Compound & System & Method & Rhodium–hydroxo Wiberg bond order (WBO) & Wiberg bond order between Rh and coordinated water \\
\hline
aqueous-phase [Rh(OH)$_{3}$(H$_{2}$O)$_{3}$] & octahedral, singlet & ωB97M-V/SMD//B3LYP-D4 with no outer waters & 0.55 & 0.23 \\